First-principles data

| formula | space group | theory | theoretical density [g/cm^3] | formation energy with respect to competing phases [meV atom⁻¹] | energy of cohesion [eV per atom] | N(EF) [per eV per atom] |
|---|---|---|---|---|---|---|
| monoclinic Ta₃Te₅ | C2/m | r2SCAN+rVV10 | 9.53 | 44 | 5.07 | 0.35 |
| rhombohedral Sr₄O₃ | R-3m | r2SCAN meta-GGA | 4.44 | 104 | 4.69 | 0.30 |